Simulation summary

* Mo6GeSi (Pm-3): r2SCAN (remark: metallic, and in good metals electrons carry most of the heat) electronic contribution to the thermal conductivity at 300 K (Wiedemann–Franz law) 51 W/m·K, bulk modulus divided by modulus of rigidity 1.92, compressional wave velocity 6.80 km s⁻¹, transverse sound velocity 3.77 km s⁻¹, Debye-averaged speed of sound 4.20 km s⁻¹, Debye temperature θD 510 K, minimum phonon thermal conductivity 1.3 W/m·K
* Y11Ni4Al9 intermetallic (Cmmm): r2SCAN (remark: metallic, and in good metals electrons carry most of the heat) electronic contribution to the thermal conductivity at 300 K (Wiedemann–Franz law) 13 W/m·K, bulk modulus divided by modulus of rigidity 1.74, compressional wave velocity 5.29 km s⁻¹, transverse sound velocity 3.02 km s⁻¹, Debye-averaged speed of sound 3.35 km s⁻¹, Debye temperature θD 358 K, minimum phonon thermal conductivity 0.81 W/m·K
* PrRh3C (praseodymium rhodium carbide) (Pm-3m): r2SCAN (remark: metallic, and in good metals electrons carry most of the heat) electronic contribution to the thermal conductivity at 300 K (Wiedemann–Franz law) 30 W/m·K, bulk modulus divided by modulus of rigidity 2.93, compressional wave velocity 5.33 km s⁻¹, transverse sound velocity 2.58 km s⁻¹, Debye-averaged speed of sound 2.90 km s⁻¹, Debye temperature θD 350 K, minimum phonon thermal conductivity 0.96 W/m·K
* Ti3SiN2 (P63/mmc): r2SCAN (remark: metallic, and in good metals electrons carry most of the heat) electronic contribution to the thermal conductivity at 300 K (Wiedemann–Franz law) 14 W/m·K, bulk modulus divided by modulus of rigidity 1.59, compressional wave velocity 9.08 km s⁻¹, transverse sound velocity 5.31 km s⁻¹, Debye-averaged speed of sound 5.88 km s⁻¹, Debye temperature θD 781 K, minimum phonon thermal conductivity 2.2 W/m·K
* TiTaCu2Ge4 (P4mm): r2SCAN (remark: metallic, and in good metals electrons carry most of the heat) electronic contribution to the thermal conductivity at 300 K (Wiedemann–Franz law) 40 W/m·K, bulk modulus divided by modulus of rigidity 1.63, compressional wave velocity 5.40 km s⁻¹, transverse sound velocity 3.14 km s⁻¹, Debye-averaged speed of sound 3.48 km s⁻¹, Debye temperature θD 421 K, minimum phonon thermal conductivity 1.1 W/m·K
* YAl intermetallic (Pm-3m): r2SCAN (remark: metallic, and in good metals electrons carry most of the heat) electronic contribution to the thermal conductivity at 300 K (Wiedemann–Franz law) 33 W/m·K, bulk modulus divided by modulus of rigidity 1.73, compressional wave velocity 5.33 km s⁻¹, transverse sound velocity 3.05 km s⁻¹, Debye-averaged speed of sound 3.38 km s⁻¹, Debye temperature θD 352 K, minimum phonon thermal conductivity 0.78 W/m·K
* BaSr2CaZn intermetallic (P4/mmm): r2SCAN (remark: metallic, and in good metals electrons carry most of the heat) electronic contribution to the thermal conductivity at 300 K (Wiedemann–Franz law) 8.8 W/m·K, bulk modulus divided by modulus of rigidity 1.58, compressional wave velocity 3.20 km s⁻¹, transverse sound velocity 1.88 km s⁻¹, Debye-averaged speed of sound 2.08 km s⁻¹, Debye temperature θD 170 K, minimum phonon thermal conductivity 0.29 W/m·K
* Cu3Sn intermetallic (Pm-3m): r2SCAN (remark: metallic, and in good metals electrons carry most of the heat) electronic contribution to the thermal conductivity at 300 K (Wiedemann–Franz law) 130 W/m·K, bulk modulus divided by modulus of rigidity 2.70, compressional wave velocity 4.53 km s⁻¹, transverse sound velocity 2.26 km s⁻¹, Debye-averaged speed of sound 2.53 km s⁻¹, Debye temperature θD 313 K, minimum phonon thermal conductivity 0.87 W/m·K
* Zr2B (zirconium boride) (R3m): r2SCAN (remark: metallic, and in good metals electrons carry most of the heat) electronic contribution to the thermal conductivity at 300 K (Wiedemann–Franz law) 11 W/m·K, bulk modulus divided by modulus of rigidity 2.09, compressional wave velocity 5.67 km s⁻¹, transverse sound velocity 3.06 km s⁻¹, Debye-averaged speed of sound 3.42 km s⁻¹, Debye temperature θD 395 K, minimum phonon thermal conductivity 0.99 W/m·K
* CaZn (Cmcm): r2SCAN (remark: metallic, and in good metals electrons carry most of the heat) electronic contribution to the thermal conductivity at 300 K (Wiedemann–Franz law) 41 W/m·K, bulk modulus divided by modulus of rigidity 2.37, compressional wave velocity 4.03 km s⁻¹, transverse sound velocity 2.09 km s⁻¹, Debye-averaged speed of sound 2.34 km s⁻¹, Debye temperature θD 235 K, minimum phonon thermal conductivity 0.52 W/m·K
* Hf5TiC6 (hafnium titanium carbide) (C2/m): r2SCAN (remark: metallic, and in good metals electrons carry most of the heat) electronic contribution to the thermal conductivity at 300 K (Wiedemann–Franz law) 49 W/m·K, bulk modulus divided by modulus of rigidity 1.28, compressional wave velocity 6.58 km s⁻¹, transverse sound velocity 4.07 km s⁻¹, Debye-averaged speed of sound 4.49 km s⁻¹, Debye temperature θD 581 K, minimum phonon thermal conductivity 1.6 W/m·K
* Ta3W2Ru intermetallic (P4/mmm): r2SCAN (remark: metallic, and in good metals electrons carry most of the heat) electronic contribution to the thermal conductivity at 300 K (Wiedemann–Franz law) 70 W/m·K, bulk modulus divided by modulus of rigidity 2.63, compressional wave velocity 4.85 km s⁻¹, transverse sound velocity 2.43 km s⁻¹, Debye-averaged speed of sound 2.73 km s⁻¹, Debye temperature θD 320 K, minimum phonon thermal conductivity 0.84 W/m·K